Crystal  Case  Functional  Remark  Transition-state energy relative to the separately adsorbed reactants [eV]
the reaction RuF5* + Al* → RuF4* + AlF* on Al/Ru-terminated RuAl(110)  -  optB88-vdW//rev-vdW-DF2  the same calculation in rev-vdW-DF2 missed its lab check; the top lies below the separated reactants or products  -0.05
reaction Al(N(CH3)2)* + H* → Al* + HN(CH3)2* on Al-terminated D023-ZrAl3(110)  -  r2SCAN+rVV10//rev-vdW-DF2  the same calculation in rev-vdW-DF2 missed its lab check; the saddle is only one stage's, and another may be higher; DFT didn't follow the whole path  1.78
elementary step *Al(CH3)2 + *RhCl(CO)2 → *Al(CH3)2Cl + *Rh(CO)2 on the Rh(100) surface  -  optB88-vdW//rev-vdW-DF2  the same calculation in rev-vdW-DF2 missed its lab check  0.33
the reaction Mo(CH2CHCH2)Cp(CO)2* + O* → Mo(CH2CHCH2)(CO)2* + cyclo[CH(O)CHCHCHCH]* on Mo(110) precovered with 9.1 O per nm²  1.75 nm² cell  RPBE//rev-vdW-DF2  the layer rearranges into a higher form than its reference, and a lower one may exist; the barrier may be too low, as DFT didn't follow the whole path; only an estimate, as no saddle converged  3.66
reaction Ru(acac)2(CO)2* + O* → Ru(acac)(CO)2* + CH3C(O)2CHC(CH3)O* on Ru(10-15) precovered with 5.9 O per nm²  1.69 nm² cell, acac: acetylacetonate  optB88-vdW//rev-vdW-DF2  the same calculation in rev-vdW-DF2 missed its lab check on clean surfaces' barriers; the layer rearranges into a higher form than its reference, and a lower one may exist; the barrier may be too high, as the path starts above the reactants' lowest state; the saddle has no imaginary mode on a rigid slab; the search may have missed a lower arrangement of the layer; DFT didn't follow the whole path  2.23